First-principles data

formula, symmetry, case, functional, remark, result
c-BN, -, "boron vacancy, μ_tot(q = -2) = 1 μB, μ_tot(q = -3) = 0 μB", HISS, -, mass-weighted displacement ΔQ between the charge states (-2/-3) 0.55 amu^½ Å; largest displacement of an atom between the charge states (-2/-3) 0.07 Å
ordered GeSe0.75S0.25, "P-1, triclinic", "bismuth-on-sulfur substitution, ordered phase of the alloy", DD-RSH-CAM, a further charge may be stable; this method missed its lab check, lowest stable charge -1 e
c-In2O3, -, "silver-on-indium substitution, In site with O coordination number 6 and average bond distance 2.18 Å, supercell moment 0 μB for charge +2, 1 μB for charge +1", r2SCAN, "the carrier changes its orbital on the way; the host also self-traps holes; such barriers missed their lab check, and real ones can be far lower", classical capture barrier from the configuration-coordinate curves (hole capture at charge +1) 0.14 eV; Marcus capture barrier (hole capture at charge +1) 0.14 eV
clean c-TaN(100) with a distorted structure, -, "C atom (bonded to 2 H and 2 C; 2.9 Å above the adsorbate-free surface's top heavy atom) of intact adsorbed Ru(EtCp)2, surface coverage 0.65 nm⁻²", r2SCAN ΔSCF on r2SCAN+rVV10 geometries, "its lab check passed, but had no case like this; the thin slab distorts; the surface is metastable, as it has a lower form; a lower magnetic state wasn't used; partly dissociated, with a bond stretched by over 18%; the slab is probably too thin, so it may be 0.4 eV off; a bond of the surface opens", "core-level C 1s binding energy (from the Fermi level, calibrated to one measured line) 285.53 eV"
reaction MoH2Cp2* → MoH2(cyclo[CCHCHCHCH])(Cp)* + H* on Mo/Si-terminated tetragonal MoSi2(110), -, -, harmonic transition-state theory on rev-vdW-DF2, "this method missed its lab check on barriers; an adsorbate's ring lies on the surface, and has nearly left its metal", "log10 of the backward rate constant in s⁻¹ (300 °C, per site at unit coverages) 3.0"
"Si(100)-(2×1) with two Cl atoms per dimer, one at each end", -, "C atom (in CH3; bonded to 3 H, and to Si of the surface) of reacted Hf(MeCp)2Me(OMe) (split into C13H17ClHfO (with Cl from the slab, with no bond to the surface) and CH3 (on Si)), surface coverage 0.42 nm⁻²", r2SCAN ΔSCF on r2SCAN+rVV10 geometries, "its lab check passed, but had no case like this; other products may be lower", "core-level C 1s binding energy (from the vacuum level of the adsorbate-free surface, calibrated to one measured line) 288.97 eV"
amorphous SiOCN containing 11 atomic percent hydrogen (modeled as Si40O40N18C10H14), -, "reaction Si-C + HCl → Si-Cl + H-C of one molecule with one Si-C bond, at one 1.88 Å bond picked as typical, with the attacked Si bonded to 2 O, 1 N and 1 C, and the leaving C to 4 Si at angles of 105°, 111° and 122° to the bond, with the molecule beside it, before it reacts", r2SCAN+rVV10, the glass is a bond-switching model, Bader charge of the attacked Si 3.06 e; Bader charge of the leaving C -2.73 e; Bader charge of the molecule's Cl -0.44 e; Bader charge of the transferred H 0.41 e
one Cl atom on a suspended h-BN monolayer with a six-atom vacancy formed by removing one ring, -, -, r2SCAN+rVV10, barely checked against measurements, "binding energy (at its deepest site, against the free atom, positive if bound) 3.88 eV; energy relative to ½ Cl2 (at its deepest site) -2.60 eV; energy relative to an adatom on the pristine sheet (at its deepest site) -3.25 eV"
the gas-phase dissociation Mg(OH)(acac) → Mg(acac) + OH, -, acac: acetylacetonato, PBE0-D3(BJ)//ωB97X-D3(BJ), not checked against measurements, bond dissociation energy at 0 K 4.66 eV
amorphous In-Ga-Zn-O (In:Ga:Zn = 10:1:1), -, "O atom (bonded to 4 In; 3.82 Å from the defect) at an O vacancy holding one H (charge +1; as H on metal; the missing O was bonded to 2 In and 1 Ga; nearest metals Ga at 2.0 Å, In at 2.3 Å, In at 2.7 Å, Zn at 3.7 Å and Ga at 3.8 Å)", r2SCAN, such values missed their lab check; a learned potential made the glass, quadrupole coupling C_Q of ¹⁷O -2.69 MHz; field-gradient asymmetry η 0.10
(2×1)-reconstructed Si0.5Ge0.5(100) surface with each dimer atom terminated by one hydrogen atom, -, "etch step (*Ge)(*Si)(*SiH)GeF + HF(g) + H2O(g) → (*Ge)(*Si)GeF2 + *SiH2 + H2O(g) (HF breaking the Ge-Si dimer bond, with H2O as the proton's relay), reacting Ge with initial Ge–F 1.77 Å, Ge–Si 2.40 and 2.46 Å and Ge–Ge 2.44 Å, 2.46 Å bond cleaved, 1.22 nm² supercell", r2SCAN+rVV10, not checked against measurements; one random arrangement of the alloy, "co-adsorption energy of both molecules before reaction (negative if bound) -1.02 eV; reaction energy (from the separated reactants to the separated products) -0.80 eV; reaction energy (from the separated reactants to the adsorbed products, before desorption) -1.11 eV; desorption energy of the gaseous product 0.32 eV"
alpha-cristobalite SiO2 (101) surface carrying 4.9 × 10¹⁴ single silanols/cm², -, "band of the O-H stretch of weakly hydrogen-bonded OH bonded to Si (the higher in wavenumber of 2 such; 2 modes per cell) at the reacting site before the step O-H* + SiMe3(NC4H8) → O-SiMe2(NC4H8)* + CH4, 1.6 nm² supercell", PBEsol, -, mean length of the stretching bonds 0.979 Å
amorphous In-Ga-Zn-O (In:Ga:Zn = 1:2:1), -, "O atom (bonded to 1 In and 2 Ga; 3.44 Å from the defect) at an O vacancy holding one H (charge -1; as H on metal; the missing O was bonded to 1 In, 1 Ga and 1 Zn; nearest metals Zn at 1.7 Å, Ga at 1.9 Å, In at 2.6 Å, Ga at 3.0 Å and Ga at 3.4 Å)", r2SCAN, "such values missed their lab check; a learned potential made the glass; it may ionize in a larger cell; metals trap two of the electrons, and in HSE06 such forms are almost never as stable as charge +1", quadrupole coupling C_Q of ¹⁷O 5.09 MHz; field-gradient asymmetry η 0.14
"Ge(111), with one H on each top Ge atom, after replacing 4.8 H per nm² by F", -, "reaction H(surface) + HF(g) → F(surface) + H2(g), 1.25 nm² cell", RPBE//r2SCAN+rVV10, r2SCAN+rVV10 missed its lab check on metals, mean reaction energy (from zero up to this coverage) -0.25 eV; mean reaction energy (from 2.4 per nm² up to this coverage) -0.19 eV
a-SiO2 with OH:Si = 1:6 (Si36O75H6 cell), -, "reaction Si-O + CH3OH → Si-OCH3 + H-O of one molecule with one Si-O bond, in the transition-state structure for one 1.63 Å bond of the attacked SiO4 unit, selected for a low-energy TS, the leaving O bridging 2 Si at an angle of 136°", r2SCAN+rVV10, the glass is a bond-switching model, imaginary wavenumber with the rest of the glass held still 886 cm-1; distance from the attacked Si to the leaving O 1.93 Å; distance from the attacked Si to the molecule's O 1.73 Å; distance from the molecule's O to the transferred H 1.18 Å; distance from the leaving O to the transferred H 1.25 Å
TaSi2, "P6222, hexagonal", "calcium-on-tantalum substitution, chemical-potential range limited by precipitation of the pure elements or by vacancies forming spontaneously, without other compounds as competing phases", optB86b-vdW on r2SCAN geometries, not checked against measurements, "solution energy (Ta-rich, Ca from bulk Ca) 2.38 eV; solution energy (Si-rich, Ca from bulk Ca) 1.02 eV"
N_O point defect close to the interface of amorphous Al2O3 on amorphous InGa3Zn2O8, -, "d = 0.7 Å from interface 1 into a-Al2O3, local coordination 3 × Al", r2SCAN, one site in one model; shallow levels aren't counted; includes a wider rearrangement of the stack; a charge that is stable in HSE06 wasn't tried in r2SCAN, stable charge with the Fermi level at the VBM of amorphous InGa3Zn2O8 1 e; stable charge with the Fermi level at the CBM of amorphous InGa3Zn2O8 -1 e
amorphous ternary oxide containing indium and zinc in a mole ratio of 2 to 1, -, "O atom (bonded to 3 In and 1 Zn; 2.27 Å from the defect) at interstitial H (charge +1; as a hydroxyl; nearest metals Zn at 2.4 Å, In at 2.6 Å, Zn at 2.8 Å, In at 2.9 Å and In at 2.9 Å)", r2SCAN, such values missed their lab check; a learned potential made the glass, quadrupole coupling C_Q of ¹⁷O 2.13 MHz; field-gradient asymmetry η 0.52
ordered Ga0.25Al0.75P, "P-43m, cubic", "nickel-on-gallium substitution, ordered phase of the alloy", r2SCAN, -, "unpaired electrons (charge 0) 3; unpaired electrons (charge -1) 2; unpaired electrons (charge -2) 1; local moment on the Ni atom (charge 0, in its PAW sphere) 1.34 μB; local moment on the Ni atom (charge -1, in its PAW sphere) 1.22 μB; local moment on the Ni atom (charge -2, in its PAW sphere) 0.74 μB"
Ir(hfac)(CO)2/Ir(100), -, hfac: hexafluoroacetylacetonate, detailed balance with unit sticking on optB88-vdW//rev-vdW-DF2, the same calculation in rev-vdW-DF2 missed its lab check on binding energies, log10 of the desorption rate constant in s⁻¹ (200 °C) -18.3; log10 of the desorption rate constant in s⁻¹ (300 °C) -11.9; log10 of the desorption rate constant in s⁻¹ (400 °C) -7.4
Si–F cleavage reaction of Si(OH)3-F with OH⁻ in water, -, "6 additional explicit H₂O, etchant at 1 mol L⁻¹, alternative pathway (associative) rather than the lowest found", LC-ωPBE-D3(BJ)/SMD//B3LYP-D4, this method missed its lab check, Gibbs energy barrier at 25 °C (largest rise from the reactants or any minimum reached first) 55.4 kJ/mol
Pca2₁ ZrO2 with Ba on 6.25% and Nb on 12.5% of the cation sites, -, "zero stress, single Zr26Nb4Ba2O64 SQS cell, homogeneous polarization switching with polar and spacer layers interchanged", HSE06 on r2SCAN+rVV10 geometries, not checked against measurements, switching barrier 26.9 meV per formula unit
Al2Au, "Fm-3m, cubic", "ruthenium diffusion via vacancies, substituting for Al, as a complex with a vacant Al site", RPBE on r2SCAN geometries, the same calculation in r2SCAN missed its lab check; an upper bound, activation energy of diffusion at a fixed vacancy concentration 0.67 eV
intralayer interstitial H_i in unsupported monolayer GaS, -, -, dielectric-dependent range-separated hybrid r2SCAN, one charge is never the lowest in HSE06 (negative U); such values missed their lab check, transition level above valence band (+1/0) 2.63 eV; transition level below conduction band (+1/0) 1.66 eV; transition level relative to the vacuum level (+1/0) -4.70 eV; transition level above valence band (0/-1) 2.21 eV; transition level below conduction band (0/-1) 2.08 eV; transition level relative to the vacuum level (0/-1) -5.13 eV